Calculated properties

amorphous InGaZnO$_{4}$ quenched at 3 K/ps, Ga atom (bonded to 5 O; 3.26 Å from the defect) at an O vacancy holding two H (charge 0; as two H on metals; the missing O was bonded to 2 In, 1 Ga and 1 Zn; nearest metals Ga at 1.7 Å, Zn at 2.0 Å, In at 2.2 Å, In at 2.6 Å and Zn at 3.3 Å) by HSE06 on r2SCAN geometries (remark: such values missed their lab check; a learned potential made the glass) → quadrupole coupling C_Q of ⁷¹Ga 16.1 MHz
α-quartz silicon(IV) oxide [P3$_{2}$21, no. 154], Hg atom occupying a Si lattice site, total magnetization (μB): 1 for q = -1, 0 for q = -2, metastable minimum for q = -2 by DD-r2SCAN (remark: such values missed their lab check) → emission width at 0 K (electron capture at charge -1) 0.61 eV, emission width at 0 K (hole capture at charge -2) 0.53 eV
Rh$_{2}$Si [Pnma, no. 62], Rh-on-Si antisite by RPBE + dilute-defect thermodynamics with r2SCAN vibrations (remark: not checked against measurements) → log10 of the equilibrium concentration per lattice site at 400 °C (stoichiometric crystal) -10.0, log10 of the equilibrium concentration per lattice site at 400 °C (0.2 at.% excess Rh) -2.7, log10 of the equilibrium concentration per lattice site at 400 °C (0.2 at.% excess Si) -24.0
electron-attachment-induced cleavage of vapor-phase TaBr$_{5}$ into neutral TaBr$_{4}$ and the atomic bromine anion by CCSD(T)//ωB97X-D3(BJ) (remark: not checked against measurements) → thermochemical threshold energy at 0 K -0.48 eV
alpha-aluminum(III) oxide, Ge atom occupying an Al lattice site, charge -2, spin 1/2, about C3 symmetry, nucleus: Al with 6 O at 1.86 to 1.97 Å, 3.21 Å from the atom with the most spin by HSE06 (remark: this charge is never the stable one) → quadrupole coupling eQVzz/h of ²⁷Al 2.63 MHz, field-gradient asymmetry η 0.00, net spin on the atom (in its Voronoi cell) 0.000 electrons, net p spin on the atom (in its PAW sphere) -0.001 electrons
amorphous In-Zn-O with In:Zn = 1:3, Zn atom (bonded to 4 O; 3.12 Å from the defect) at an O vacancy (charge +2; the missing O was bonded to 1 In and 3 Zn; nearest metals Zn at 1.7 Å, In at 2.0 Å, Zn at 2.6 Å, Zn at 3.1 Å and Zn at 3.2 Å) by HSE06 on r2SCAN geometries (remark: such values missed their lab check; a learned potential made the glass) → quadrupole coupling C_Q of ⁶⁷Zn -18.1 MHz
unsupported ultrathin film of rutile-phase SnO$_{2}$ (P42/mnm) consisting of 4 cation planes parallel to (110), 1:1 replacement of oxygen by NH, 2 per side in a 43 Å² (2×1) cell by one-shot HSE06 on r2SCAN+rVV10 orbitals and geometries (remark: this method missed its lab check; sensitive to the arrangement of H; the k-mesh can miss a band edge) → ionisation energy (from the bulk band edge, mean of both faces) 7.52 eV
β-Si3N4(0001) with 6.0 NH2 and 6.0 NH per nm², N atom (in C7H14HfN3; bonded to 2 H, N and Hf; donating an H bond to N) of the adsorbed product of the step N-Hf(C5H5)(NMe2)2* + N2H4 → N-Hf(C5H5)(NMe2)(NHNH2)* + HNMe2 (earlier: HfCp(NMe2)3 binds at N-H and loses NMe2 as HNMe2), coverage 0.67 per nm² by PBEsol ΔSCF on r2SCAN+rVV10 geometries (remark: not checked against measurements; the product may have lower forms) → core-level N 1s binding-energy shift (relative to N bonded to 2 H and N in gaseous N2H4) -1.35 eV
monoclinic hafnium(IV) oxide, Rh atom occupying a Hf lattice site by r2SCAN (remark: this charge state isn't settled) → Bader charge of the Rh atom (defect charge +3) 1.87 e
MoCp adsorbed on Si-terminated tetragonal MoSi2(112) by rev-vdW-DF2 → net Bader charge on the adsorbate 0.25 e, work function change on adsorption (one adsorbate per 1.24 nm²) -0.60 eV, highest harmonic wavenumber of the adsorbate 3149 cm-1
wurtzite GaN with Ca on 25% of the cation sites and Zr on 25% of the cation sites, stress-free, one quasi-random Ga24Ca12Zr12N48 cell by LDA (remark: not checked against measurements) → static permittivity perpendicular to c (at fixed strain) 12.31, static permittivity along c (at fixed strain) 16.30
gaseous SiH2(NHtBu)⁺, singlet, cation of: (tert-butylamido)dihydridosilicon by ωB97X-D3(BJ) → Hirshfeld charge on the Si atom 0.69 e, Hirshfeld charge on each lone H on the central Si 0.01 e, Hirshfeld charge on the tert-butylamido ligand 0.29 e
substitutional Mn at a lattice site 2.3 Å below the stepped Mo(321) surface by RPBE on rescaled rev-vdW-DF2 geometries (remark: the same calculation in rev-vdW-DF2 missed its lab check on pure metals) → substitution energy (Mn taken from a free Mn atom, Mo returned to solid Mo) -2.80 eV
rock-salt magnesium monoxide, H at an interstitial site, charge state -1 by PBEsol → distance from H to Mg (the 4 nearest Mg) 1.77 Å, stretching force constant between H and Mg (the 4 nearest Mg) 4.5 eV/Å², distance from H to O (the 4 nearest O) 2.08 Å, stretching force constant between H and O (the 4 nearest O) 4.6 eV/Å²
silyl-transfer reaction WCl$_{5}$ + SiH$_{4}$ → W(SiH$_{3}$)Cl$_{4}$ + HCl in the gas phase by r2SCAN-D4//ωB97X-D3(BJ) (remark: not checked against measurements; strong spin-orbit coupling is left out) → reaction enthalpy at 298 K 82.4 kJ/mol
TiBr$_{4}$(g) + 4 SiH$_{2}$I$_{2}$(g) → TiSi$_{2}$(s) + 2 SiI$_{2}$(g) + 4 HBr(g) + 4 HI(g) by rev-vdW-DF2 (remark: this method missed its lab check, putting depositions too far uphill) → electronic reaction energy 7.97 eV, reaction free energy with each gas at 1 bar (200 °C) 4.55 eV, reaction free energy with each gas at 1 bar (300 °C) 3.91 eV, reaction free energy with each gas at 1 bar (400 °C) 3.28 eV